{"formula": "gas-phase dissociative ionization e⁻ + BMe(NMe3) → BMe⁺ + NMe3 + 2 e⁻", "xc": "B2GP-PLYP-D3(BJ)//ωB97X-D3(BJ)", "remark": "not checked against measurements", "thermochemical reaction threshold ΔE(0 K) [eV]": 9.15}
{"formula": "Mg-Si codoped zincblende AlN with 16.7% and 16.7% of the cations replaced, respectively", "case": "stress-free, one quasi-random Al32Mg8Si8N48 cell", "xc": "r2SCAN+rVV10", "cell volume normalized per cation site [Å3]": 20.97}
{"formula": "monoclinic HfO2", "case": "Li replacing Hf (Li_Hf), charge -3, no free-carrier scattering, 1e20 defects/cm³", "xc": "PBEsol (partly with r2SCAN force constants) + T-matrix and Boltzmann transport", "remark": "the same calculation in r2SCAN missed its lab check on dopants that give free carriers; the host's anharmonic force constants fit less well than usual; rough, as an atom is too loosely held to be harmonic", "mean phonon-defect scattering rate at 1.5 THz (mass perturbation only) [ns⁻¹]": 0.94, "mean phonon-defect scattering rate at 2 THz (mass perturbation only) [ns⁻¹]": 2.8, "mean phonon-defect scattering rate at 3 THz (mass perturbation only) [ns⁻¹]": 14, "mean phonon-defect scattering rate at 4 THz (mass perturbation only) [ns⁻¹]": 39, "mean phonon-defect scattering rate at 6 THz (mass perturbation only) [ns⁻¹]": 52, "mean phonon-defect scattering rate at 8 THz (mass perturbation only) [ns⁻¹]": 15}
{"formula": "solid Nb(C7H7)(C5H4Me) (C7H7 has SMILES C1=CC=C[CH-]C=C1)", "case": "molecular crystal, space group P21/c, 4 formula units per primitive cell, hypothetical packing copied from the Ta analogue", "xc": "r2SCAN-D4//rev-vdW-DF2", "remark": "the same calculation in rev-vdW-DF2 missed its lab check on differences between like compounds", "electronic energy change on sublimation (no vibrational terms) [kJ/mol]": 92.3, "ΔH_subl at 298 K (est., static energy less 2RT) [kJ/mol]": 87.4, "DFT-D4 dispersion term in the electronic sublimation energy [kJ/mol]": 55.4}
{"formula": "a-InGaZnO4 at a low density of 5.53 g/cm³", "case": "O atom (bonded to 1 In, 1 Ga and 1 Zn at 1.85 to 2.06 Å), defect-free, quenched sample 4", "xc": "HSE06 on r2SCAN geometries", "remark": "such values missed their lab check; a learned potential made the glass", "¹⁷O quadrupolar coupling constant C_Q [MHz]": 5.09}
{"formula": "the reaction SiI3N(CH3)2* → N(CH3)2* + SiI3* on Si-terminated tetragonal WSi2(112)", "xc": "RPBE//rev-vdW-DF2", "remark": "only an estimate, as no saddle converged; further bonds break past the saddle; the reactant is unbound in this method, so this means little", "reaction barrier measured from the adsorbed reactant [eV]": 0.26}
{"formula": "homonuclear pair of neutral rubidium atoms in isolation", "case": "lowest electronic state found, relative to the separate atoms", "xc": "scalar-relativistic r2SCAN", "remark": "not checked against measurements", "interaction potential at an internuclear distance of 0.3 Å [eV]": 8709.7, "interaction potential at an internuclear distance of 0.35 Å [eV]": 5874.6, "interaction potential at an internuclear distance of 0.4 Å [eV]": 4072.0, "interaction potential at an internuclear distance of 0.45 Å [eV]": 2945.8, "interaction potential at an internuclear distance of 0.5 Å [eV]": 2197.2, "interaction potential at an internuclear distance of 0.6 Å [eV]": 1183.0}
{"formula": "dissociative electron attachment to gas-phase TaCl2(NH2) yielding Cl⁻ and TaCl(NH2)", "xc": "ωB97M-V//ωB97X-D3(BJ)", "remark": "not checked against measurements; a ground state's spin is unsure; spin-contaminated", "thermochemical reaction threshold ΔE(0 K) [eV]": 1.31}
{"formula": "tmeda adsorbed on Ni(111)", "case": "tmeda: tetramethylethylenediamine", "xc": "detailed balance with unit sticking on optB88-vdW//rev-vdW-DF2", "remark": "the same calculation in rev-vdW-DF2 missed its lab check on binding energies", "log10 of the thermal desorption rate constant k_des in s⁻¹ at 200 °C": 1.5, "log10 of the thermal desorption rate constant k_des in s⁻¹ at 300 °C": 4.5, "log10 of the thermal desorption rate constant k_des in s⁻¹ at 400 °C": 6.7}
{"formula": "silicon-rich amorphous SiN:H containing 13 at.% hydrogen (modeled as Si52N56H16)", "case": "reaction Si-Si + HF → Si-F + H-Si of one molecule with one Si-Si bond, at the bond with the lowest transition state found", "xc": "PBE0-D3(BJ) on r2SCAN+rVV10 geometries", "remark": "barely checked against measurements; the glass is a bond-switching model; probably about 0.2 eV too low, to judge by coupled cluster on molecules", "barrier height from the molecule's lowest-energy configuration adjacent to the bond [eV]": 1.01}
{"formula": "a-Al2O3 (7.2 OH/nm²)", "case": "Cl atom (bonded to Al; accepting an H bond from O; one of 2 alike) of intact adsorbed AlMeCl2, coverage 0.90 per nm²", "xc": "PBEsol ΔSCF on r2SCAN+rVV10 geometries", "remark": "not checked against measurements; one small patch, and a learned potential made the glass; the surface is metastable, as it has a lower form", "core-level Cl 2p3/2 binding-energy shift (relative to Cl bonded to Al in gaseous AlMeCl2) [eV]": -1.56}
{"formula": "isolated neutral Cr–Hf atom pair", "case": "lowest electronic state found, head-on collision, by centre-of-mass energy", "xc": "scalar-relativistic PBE0", "remark": "not checked against measurements; lacks spin-orbit coupling, which matters here", "distance of closest approach at 1 eV [Å]": 1.778, "distance of closest approach at 3 eV [Å]": 1.650, "distance of closest approach at 10 eV [Å]": 1.462, "distance of closest approach at 30 eV [Å]": 1.265, "distance of closest approach at 100 eV [Å]": 1.035}
{"formula": "interstitial Sr atom in fluorinated silicate glass (SiOF) containing 7% F", "case": "charge +2, mean over cells", "xc": "PBEsol on r2SCAN geometries", "remark": "not checked against measurements; the glass is a bond-switching model", "effective migration barrier over 10 Å, measured from the lowest site [eV]": 0.87}
{"formula": "POCl3 adsorbed on bare Cu(111)", "case": "coverage 1.14 per nm², intact", "xc": "r2SCAN+rVV10", "remark": "this method missed its lab check; at best metastable, as a reacted form is lower in r2SCAN+rVV10", "binding energy to the surface (negative if bound) [eV]": -0.59}
{"formula": "(110) face of bare tungsten", "case": "ordered monolayer of the carboxylic acid C11H5F17O2 (R-COOH → RCOO* + ½ H2, R = 1H,1H,2H,2H-perfluorodecyl), 3.54 molecules per nm², 1 per cell", "xc": "rev-vdW-DF2", "remark": "this kind of calculation missed its lab check; such changes were mostly too negative; a carboxylate has bent over, and binds through its carbon too", "work function change upon coating [eV]": 0.80}
{"formula": "(111) face of bare iridium", "case": "ordered monolayer of the phosphonic acid C12H27O3P (R-PO(OH)2 → RPO3H* + ½ H2, R = dodecyl), 5.24 molecules per nm², 1 per cell", "xc": "BEEF-vdW on rev-vdW-DF2 geometries", "remark": "not checked against measurements; a thicker slab probably binds a little more strongly", "average reaction energy per adsorbate (uncoated surface and gas as reference, negative = favourable) [eV]": -1.45}